DFT results

Within DFT-r2SCAN, an ordered alloy formed by replacing 1 out of every 16 Cu atoms with S in Cu [Fm3̄m] (neutral Cu₁₅S cell, space group Im-3m) (remark: good to about 1 Å³) is found to have a misfit volume per S solute atom with respect to the pure host of 4.1 Å3.